{"formula": "zinc-blende GaP", "sg": "F-43m", "expt.": "electron mass 0.35 m_e (298 K)", "xc": "PBEsol+SOC", "remark": "doubtful", "average electron effective mass [m_e]": 0.31}
{"formula": "Zn2GeSiN4", "sg": "P2_1", "case": "-1.5% biaxial strain in the (001) plane", "xc": "DFT (PBEsol)", "average electron effective mass [m_e]": 0.27}
{"formula": "AgBiSeTe", "sg": "R3m", "case": "+1.2% biaxial strain in the (11-20) plane", "xc": "revPBE+D3(BJ)", "remark": "doubtful: the k-points may have missed a band edge, or a crossing of bands", "average electron effective mass [m_e]": 0.41}
{"formula": "zinc indium aluminum oxide (Zn2InAl3O8)", "sg": "Cm", "case": "+2% uniaxial strain along [100]", "xc": "DFT (PBE)", "average electron effective mass [m_e]": 0.28}